Calculated properties

Hf2ZrSe6, freestanding sheet
functional: PET-OMAD-S (machine-learned potential)
formation energy: -1.31 eV atom⁻¹